DFT results

orthorhombic LaGaO3 (shear strain of +2.4% between the [100] and [010] directions) was studied in HSE06+BSE, where its refractive index at 589 nm with excitons equals 2.167. CoIr3Sb4Te4 (R3) was studied in LDA+U, where its hole mass (harmonic mean over directions) equals 0.251 m_e and its energy of mixing from IrSbTe and CoSbTe in the P213 structure equals 8.242 meV/atom. Hg1 Mg3 Mn2 Te6 (P3m1) was studied in HSE (remark: not the ground state), where its volume equals 33.7 Å³ per atom. Within MACE-MPA-0 (machine-learned potential), Ba2 Lu4 O9 Sr1 (R3) is found to have an energy of formation of -3.44 eV per atom. Within MACE-MPA-0 (machine-learned potential), Mo1 Si1 V1 (P4/nmm) (remark: without LO-TO splitting) is found to have a top optical phonon of 334 cm⁻¹. Within GGA-PBEsol, Cu3 Ni1 (C2/m) is found to have a density of states within about 0.4 eV of the Fermi level of 0.591 states/eV per atom and a largest spin moment on one atom of 0.000 μB. Ni1 Si1 Zn2 (P6_3/mmc) was studied in GGA-PBEsol, where its resistivity at 300 K equals 11.0 μΩ cm. RhCu (I41/amd) was studied in r²SCAN, where its density of states within about 0.2 eV of the Fermi level equals 1.245 states/eV per atom, its mean Fermi velocity equals 2.310 10⁵ m/s, its Drude plasma energy (mean over directions) equals 3.992 eV, its Drude plasma energy (in the basal plane) equals 4.299 eV, its Drude plasma energy (along c) equals 3.292 eV and its resistivity times mean free path, ρλ (mean over directions) equals 10.12 10⁻¹⁶ Ω m². Cu1 Pt3 (Cmmm) was studied in rSCAN, where its density of states within about 0.2 eV of the Fermi level equals 0.790 states/eV per atom and its mean Fermi velocity equals 5.221 10⁵ m/s. Within LDA (VWN), Al1 Ir1 Nb1 Ti1 (F-43m) (remark: not the ground state) is found to have a density of states within about 0.2 eV of the Fermi level of 1.337 states/eV per atom, a mean Fermi velocity of 2.482 10⁵ m/s, a spin polarisation near the Fermi level of 4.42 % and a largest spin moment on one atom of 0.812 μB. Ge1 In1 Ir2 (P4/mmm) was studied in HSE, where its energy of formation equals -0.25 eV per atom. Cd3Pt4Al (I4/mmm) was studied in HSE, where its lowest optical phonon at the zone centre (negative if imaginary) equals 65.64 cm⁻¹. Within GGA-PBEsol, Au1 Cu1 (P-3m1) is found to have a resistivity from phonons at 300 K (in the basal plane) of 3.478 μΩ cm, a resistivity from phonons at 300 K (along c) of 5.247 μΩ cm, an electron-phonon coupling constant λ of 0.233 and an electrons' mean free path at 300 K of 22.04 nm. In experiments on Au1 Cu1 (Fm-3m), the resistivity is 14 μΩ cm (atomically disordered). ordered Ba0.8Ca0.2Te (I4/mmm) (+0.8% isotropic strain within the (110) plane) was studied in PBE0, where its theoretical band gap equals 2.92 eV. Mg1 S1 Se2 Zn2 (I-4m2) (+3% equibiaxial strain in (100), other strain components zero) was studied in PET-OMAD-S (machine-learned potential), where its energy relative to the unstrained cell equals 16.70 meV/atom and its mean in-plane stress, positive in tension equals 3.736 GPa. Within AM05, Bi1 Cs1 K1 Sc1 Te4 (P2/m) is found to have an energy of formation of -0.91 eV per atom.